monoclinic tungsten molybdenum chromium carbide (W2MoCrC4) (Cm) by LDA (remark: doubtful: it includes the strain energy of another functional's geometry) → relative energy taking the Pmm2 atomic ordering with 44% unlike-species pairs as zero -3.866 meV atom⁻¹